r2SCAN predicts that the complex formed by an aluminum substitutional on gallium and an interstitial fluorine atom in monoclinic indium gallium zinc oxide (space group P2/m) (row-ordered Ga/Zn, charge state -1) has a Bader charge of O (mean over 2 atoms 1.9 Å from the defect's centre) of -1.40 e, a Bader charge of O (one atom 2.0 Å from the defect's centre) of -1.38 e, a Bader charge of Zn (mean over 2 atoms 2.5 Å from the defect's centre) of 1.38 e, a Bader charge of O (one atom 2.5 Å from the defect's centre) of -1.37 e, a Bader charge of O (one atom 2.8 Å from the defect's centre) of -1.42 e and a Bader charge of O (mean over 3 atoms 3.1 Å from the defect's centre) of -1.28 e.
r2SCAN gives the oxygen vacancy in monoclinic ordered Hf₀.₅Zr₀.₅O₂ (space group Pc) (polar orthorhombic, layer-by-layer Hf/Zr ordering on (001), defect charge -2, O site (nearest neighbors: 2 Hf at 2.13–2.25 Å, 2 Zr at 2.13–2.26 Å)) (remark: the vacancy's electrons may be shared out unevenly) a Bader charge of O (one atom 2.6 Å from the defect's centre) of -1.37 e, a Bader charge of O (mean over 2 atoms 2.7 Å from the defect's centre) of -1.35 e, a Bader charge of O (one atom 2.8 Å from the defect's centre) of -1.34 e, a Bader charge of O (one atom 2.9 Å from the defect's centre) of -1.34 e, a Bader charge of O (mean over 2 atoms 3.4 Å from the defect's centre) of -1.33 e and a Bader charge of O (one atom 3.5 Å from the defect's centre) of -1.35 e.
r2SCAN on r2SCAN+rVV10 geometries gives an O atom (bonded to H and C, and to Al of the surface) of intact adsorbed MeOH on F-terminated amorphous Al₂O₃ (7.2 F nm⁻²) (at a coverage of 0.90/nm²) (remark: one small patch, and a learned potential made the glass; the surface is metastable, as it has a lower form) a Bader charge of O (ground state) of -1.26 e, a Bader charge of O (with the core hole, counting its charge) of -0.91 e and an adsorbate's gain of Bader electrons with the core hole (which overstates the charge transfer) of 0.10.
r2SCAN gives the zinc self-interstitial in wurtzite zinc monoxide (charge +2, atom: O with 5 Zn at 2.03 to 2.14 Å, 2.0 Å from the defect) a Bader charge of O (ground state) of -1.28 e and a change in the Bader charge of O (from the perfect crystal) of -0.01 e.
r2SCAN predicts that an O atom (bonded to 3 Hf at 2.04 to 2.14 Å; 4.7 Å into the monoclinic HfO2(001) from the electrode's outer plane) in a stack of monoclinic HfO2(001) between TaC(001) electrodes (remark: one small model of the interface) has a Bader charge of O (ground state) of -1.32 e and a gain of electrons on the atom with a core hole (in the bands within about 1 eV of the Fermi level) of 0.01.
r2SCAN on r2SCAN+rVV10 geometries gives an O atom (in C9H17HfN2O3; bonded to 2 O) of the adsorbed product of the step O-Hf(C5H5)(NMe2)2* + O3 → O-Hf(C5H5)(NMe2)(NMeCH2-OOOH)* (earlier: HfCp(NMe2)3 binds at O-H and loses NMe2 as HNMe2) on α-cristobalite SiO₂ (101) with silanol number αOH = 4.9 nm⁻² (single silanols) (at a coverage of 0.61/nm²) (remark: the product may have lower forms; less sure, as electrons probably drifted into a level that the hole pulls down) a Bader charge of O (with the core hole, counting its charge) of 0.02 e and an adsorbate's gain of Bader electrons with the core hole (which overstates the charge transfer) of 0.09.
r2SCAN on r2SCAN+rVV10 geometries predicts that an O atom (bonded to H and C, and to Rh of the surface) of intact adsorbed CF3COOH on clean Rh(111) (at a coverage of 1.01/nm²) has a Bader charge of O (ground state) of -1.09 e, a Bader charge of O (with the core hole, counting its charge) of -0.78 e and an adsorbate's gain of Bader electrons with the core hole (which overstates the charge transfer) of 0.59.
r2SCAN on r2SCAN+rVV10 geometries predicts that an O atom (bonded to O, and to Ru of the surface) of intact adsorbed O2 on clean Ru(0001) (at a coverage of 0.99/nm²) (remark: at best metastable, as a reacted form is lower) has a Bader charge of O (ground state) of -0.42 e, a Bader charge of O (with the core hole, counting its charge) of -0.35 e and an adsorbate's gain of Bader electrons with the core hole (which overstates the charge transfer) of 0.85.
r2SCAN predicts that oxygen trapped by the nitrogen vacancy in cubic titanium(III) nitride (space group Fm-3m) (O at a site neighboring 6 Ti) has a Bader charge of O of -1.45 e and a Bader volume of O of 10.9 Å³.
r2SCAN predicts that the hafnium vacancy in m-hafnium(IV) oxide (q = -4) has a Bader charge of O (one atom 2.1 Å from the defect's centre) of -1.20 e, a Bader charge of O (one atom 2.2 Å from the defect's centre) of -1.19 e, a Bader charge of O (one atom 2.3 Å from the defect's centre) of -1.27 e, a Bader charge of O (mean over 2 atoms 2.4 Å from the defect's centre) of -1.25 e, a Bader charge of O (mean over 2 atoms 2.5 Å from the defect's centre) of -1.30 e and a Bader charge of Hf (one atom 3.1 Å from the defect's centre) of 2.61 e.
r2SCAN predicts that the complex formed by a silicon substitutional on zirconium and the oxygen self-interstitial in monoclinic zirconium(IV) oxide (defect charge -2, O site with CN = 3, host d(O–Zr) = 2.05–2.16 Å) has a Bader charge of O (one atom 0.5 Å from the defect's centre) of -1.32 e, a Bader charge of Zr (one atom 1.7 Å from the defect's centre) of 2.64 e, a Bader charge of O (one atom 2.2 Å from the defect's centre) of -1.46 e, a Bader charge of O (one atom 2.3 Å from the defect's centre) of -1.35 e, a Bader charge of O (one atom 2.4 Å from the defect's centre) of -1.32 e and a Bader charge of Zr (mean over 2 atoms 2.4 Å from the defect's centre) of 2.65 e.
r2SCAN gives an O atom (bonded to 1 Ti at 2.02 Å and 2 Hf at 2.02 to 2.09 Å; 2.7 Å from the defect's centre; 2.0 Å into the monoclinic HfO2(010) from the electrode's outer plane) at C on O's site (2.2 Å into the monoclinic HfO2(010) from the electrode's outer plane) in a stack of monoclinic HfO2(010) between TiN(001) electrodes (remark: one small model of the interface; the stack has a lower, rebuilt form; includes a wider rearrangement of the stack) a Bader charge of O (ground state) of -1.28 e and a gain of electrons on the atom with a core hole (in the bands within about 1 eV of the Fermi level) of -0.01.
r2SCAN on r2SCAN+rVV10 geometries predicts that an O atom (bonded to C; O-C 1.17 Å; one of 3 alike) of intact adsorbed Mo(CO)6 on clean Ir(111) (at a coverage of 0.98/nm²) (remark: at best metastable, as a reacted form is lower) has a Bader charge of O (ground state) of -1.14 e, a Bader charge of O (with the core hole, counting its charge) of -0.74 e, an adsorbate's gain of Bader electrons with the core hole (which overstates the charge transfer) of 0.86 and a range of the initial-state O 1s shifts over the like atoms (highest less lowest) of 0.16 eV.
r2SCAN predicts that Sb on Sn's site next to a vacancy of O in rutile SnO2 (space group P42/mnm) (charge +1, atom: O with 2 Sn at 2.04 to 2.07 Å and 1 Sb at 2.13 Å, 2.1 Å from the defect) (remark: the vacancy's electrons may be shared out unevenly) has a Bader charge of O (ground state) of -1.26 e and a change in the Bader charge of O (from the perfect crystal) of 0.03 e.
r2SCAN gives a zirconium substitutional on gallium in beta-gallium sesquioxide (defect charge +1, Ga site with CN = 6, host d(Ga–O) = 1.94–2.07 Å) a Bader charge of O (mean over 3 atoms 2.0 Å from the defect's centre) of -1.30 e, a Bader charge of O (one atom 2.1 Å from the defect's centre) of -1.34 e, a Bader charge of O (mean over 2 atoms 2.2 Å from the defect's centre) of -1.33 e, a Bader charge of Ga (mean over 2 atoms 3.1 Å from the defect's centre) of 2.00 e, a Bader charge of Ga (mean over 2 atoms 3.2 Å from the defect's centre) of 2.00 e and a Bader charge of O (one atom 3.2 Å from the defect's centre) of -1.30 e.
r2SCAN on r2SCAN+rVV10 geometries gives an O atom (bonded to Ru, and to Ti of the surface; one of 2 alike) of intact adsorbed RuO4 on bare C54-TiSi2(001) (coverage 0.64 per nm²) (remark: the thin slab distorts; the surface is metastable, as it has a lower form; partly dissociated, with a bond stretched by over 18%; at best metastable, as a reacted form is lower; a bond of the surface opens) a Bader charge of O (ground state) of -0.97 e, a Bader charge of O (with the core hole, counting its charge) of -0.68 e, an adsorbate's gain of Bader electrons with the core hole (which overstates the charge transfer) of 0.79 and a range of the initial-state O 1s shifts over the like atoms (highest less lowest) of 0.18 eV.
r2SCAN predicts that the complex formed by the oxygen vacancy and the oxygen vacancy in tetragonal tin(II) oxide (charge +2, atom: O with 4 Sn at 2.17 to 2.36 Å, 2.5 Å from the defect) (remark: the vacancy's electrons may be shared out unevenly) has a Bader charge of O (ground state) of -1.31 e and a change in the Bader charge of O (from the perfect crystal) of 0.01 e.
r2SCAN on r2SCAN+rVV10 geometries predicts that an O atom (in a molecule with no bond to the surface; bonded to C; accepting an H bond from O) of intact adsorbed HCOOH on Si(100)-(2×1):H,OH with one of each on every dimer and all OH along the same edge of the row (at a coverage of 0.85/nm²) (remark: at best metastable, as a reacted form is lower; less sure, as electrons probably drifted into a level that the hole pulls down) has a Bader charge of O (with the core hole, counting its charge) of -0.70 e and an adsorbate's gain of Bader electrons with the core hole (which overstates the charge transfer) of 0.16.
r2SCAN predicts that an O atom (bonded to 1 Ti at 1.77 Å and 1 Zr at 1.99 Å with an angle of 143°; 3.9 Å from the defect's centre; 1.8 Å into the monoclinic ZrO2(010) from the electrode's outer plane) at Al on Zr's site (3.4 Å into the monoclinic ZrO2(010) from the electrode's outer plane) in a stack of TiN(001)/m-ZrO₂(010)/TiN(001) (+5.5 O/nm²) (remark: one small model of the interface; includes a wider rearrangement of the stack; atoms move off their sites) has a Bader charge of O (ground state) of -1.14 e and a gain of electrons on the atom with a core hole (in the bands within about 1 eV of the Fermi level) of 0.00.
r2SCAN predicts that the complex formed by the oxygen vacancy and the oxygen vacancy in cubic scandium sesquioxide (space group Ia-3) (charge 0, atom: O with 4 Sc at 2.10 to 2.15 Å, 2.7 Å from the defect) (remark: leaves out electrons in basins with no nucleus) has a Bader charge of O (ground state) of -1.40 e and a change in the Bader charge of O (from the perfect crystal) of -0.02 e.
r2SCAN on r2SCAN+rVV10 geometries gives an O atom (in CH3O3S; bonded to S, and to Mo of the surface) of reacted MeSO3H (split into CH3O3S (on Mo) and H (on O)) on Mo(110)-(2×1)-O (θ = 1/2, 3-fold hollow sites) (at a coverage of 0.89/nm²) (remark: other products may be lower) a Bader charge of O (ground state) of -1.34 e, a Bader charge of O (with the core hole, counting its charge) of -0.80 e and an adsorbate's gain of Bader electrons with the core hole (which overstates the charge transfer) of 0.33.
r2SCAN on r2SCAN+rVV10 geometries gives a surface O atom (bonded to 2 La, and to Hf of the adsorbate; 0.2 Å below the adsorbate-free surface's top heavy atom; one of 2 alike) beside the adsorbed product of the step O-H* + O-Hf(NMe2)3* → (O)2Hf(NMe2)2* + HNMe2 (earlier: Hf(NMe2)4 binds at O-H and loses NMe2 as HNMe2) on hydroxylated hexagonal La2O3(0001), with 10.0 OH per nm² (coverage 0.83 per nm²) (remark: one of several forms of this termination; the surface is metastable, as it has a lower form; the product may have lower forms) a Bader charge of O (ground state) of -1.31 e and a range of the initial-state O 1s shifts over the like atoms (highest less lowest) of 0.09 eV.
r2SCAN predicts that O substituting for N at an intrinsic stacking fault (ISF) on (111) in cubic boron nitride (space group F-43m) (q = +1) has a Bader charge of O (on the site nearest the fault plane) of -1.57 e, a distance from O to its nearest atom (on the site nearest the fault plane) of 1.648 Å, a Bader charge of O (far from the fault) of -1.57 e and a distance from O to its nearest atom (far from the fault) of 1.644 Å.
r2SCAN gives a bromine substitutional on oxygen in bixbyite diindium trioxide (space group Ia-3) (q = +3) a Bader charge of O (one atom 3.9 Å from the defect's centre) of -1.25 e.
r2SCAN on r2SCAN+rVV10 geometries predicts that a surface O atom (bonded to H and Al, and to Hf of the adsorbate; donating an H bond to O; level with the adsorbate-free surface's top heavy atom) beside the adsorbed product of the step O-H* + Hf(NMe2)4 → O-Hf(NMe2)3* + HNMe2 on (10-10) surface of AlN with one OH group bound to each outermost aluminum atom and one hydrogen atom to each outermost nitrogen atom (at a coverage of 1.08/nm²) (remark: the surface is metastable, as it has a lower form; the product may have lower forms) has a Bader charge of O (ground state) of -1.48 e and a Bader charge of O (with the core hole, counting its charge) of -0.89 e.